We ran vdW-DF3-opt1 on CdPbS3Sn (P3m1) and found that its hole mass (harmonic mean over directions) is 0.418 m_e, its shear modulus (Hill average) is 26.36 GPa, its Young's modulus (Hill average) is 69.87 GPa, its elastic constant C11 is 100.3 GPa and its elastic constant C12 is 50.61 GPa.
We ran PBEsol on CrRbSTe (Cm) (remark: doubtful: two programs disagree under PBEsol) and found that its hole mass (harmonic mean over directions) is 3.234 m_e.
We ran PBEsol on AsBaCdH (P4/nmm) and found that its hole mass (harmonic mean over directions) is 0.280 m_e, its shear modulus (Hill average) is 25.44 GPa, its Young's modulus (Hill average) is 63.05 GPa, its elastic constant C11 is 102.1 GPa and its elastic constant C12 is 20.51 GPa.
We ran vdW-DF3-opt2 on CdHgS2Te4Zn4 (C222) and found that its hole mass (harmonic mean over directions) is 0.106 m_e.
We ran TASK on Mg5STe4 (I-4m2) and found that its hole mass (harmonic mean over directions) is 0.640 m_e.
We ran v2-sregTM on IrNaS2 (P63/mmc) and found that its hole mass (harmonic mean over directions) is 1.108 m_e.
We ran PBEsol on Cl5SbSr4 (Immm) and found that its hole mass (harmonic mean over directions) is 0.488 m_e, its shear modulus (Hill average) is 14.97 GPa, its Young's modulus (Hill average) is 38.42 GPa, its Poisson's ratio (Hill average) is 0.283 and its longitudinal speed of sound in a polycrystal is 3.803 km/s.
When ScAlTa2O8 (Cmmm) is calculated with r2SCAN+rVV10, the hole mass (harmonic mean over directions) is 1.923 m_e.
When yttrium indate (Cm) is calculated with WC (remark: doubtful), the hole mass (harmonic mean over directions) is 4.000 m_e.
We ran rMS-RPBEl on Cd3Pb2STe4 (R3m) and found that its hole mass (harmonic mean over directions) is 1.963 m_e.
We ran r2SCAN on C4CaN4PbS4 (C2) (remark: doubtful) and found that its hole mass (harmonic mean over directions) is 1.211 m_e.
When Cd5Se3Te3Zn (P3m1) is calculated with r2SCAN, the hole mass (harmonic mean over directions) is 0.279 m_e.
When Cd3S4SeZn2 (R3m) is calculated with BEEF-vdW, the hole mass (harmonic mean over directions) is 0.379 m_e.
When Ag3NO3S (R3c) is calculated with r2SCAN (remark: doubtful), the hole mass (harmonic mean over directions) is 2.030 m_e.
We ran r2SCAN on Al3As2GaSeSn (Cm) and found that its hole mass (harmonic mean over directions) is 0.452 m_e, its highest zone-centre vibration of the computed cell is 361.1 cm⁻¹ and its energy of mixing from Ga4SnAs2Se and Al4SnAs2Se in the I-42m structure is -0.950 meV/atom.
We ran AM05 on Al2GaN4Sc (Cm) and found that its hole mass (harmonic mean over directions) is 2.207 m_e.
We ran PBEsol on Al3As5In2 (Imm2) and found that its hole mass (harmonic mean over directions) is 0.151 m_e, its shear modulus (Hill average) is 33.87 GPa, its Young's modulus (Hill average) is 86.61 GPa, its Poisson's ratio (Hill average) is 0.279 and its Vickers hardness (empirical estimate) is 5.114 GPa.
When KSbS2 (P-3m1) is calculated with WC, the hole mass (harmonic mean over directions) is 0.956 m_e.
We ran PBEsol on AgScSe3Sr (Cmcm) and found that its hole mass (harmonic mean over directions) is 0.346 m_e, its shear modulus (Hill average) is 25.19 GPa, its Young's modulus (Hill average) is 65.46 GPa, its Poisson's ratio (Hill average) is 0.299 and its longitudinal speed of sound in a polycrystal is 3.920 km/s.
We ran MGGAC on Cd2O6PY (R-3) and found that its hole mass (harmonic mean over directions) is 3.237 m_e.
When At2Cd (R-3m) is calculated with r2SCAN+D3(BJ) (remark: doubtful), the hole mass (harmonic mean over directions) is 0.767 m_e.
We ran LDA on CsO3RbSn2 (C2) and found that its hole mass (harmonic mean over directions) is 0.297 m_e.
We ran r2SCAN on Br2IK (R-3m) and found that its hole mass (harmonic mean over directions) is 1.959 m_e.
We ran TM on Ga2MgN4Pb (I-42m) and found that its hole mass (harmonic mean over directions) is 0.234 m_e.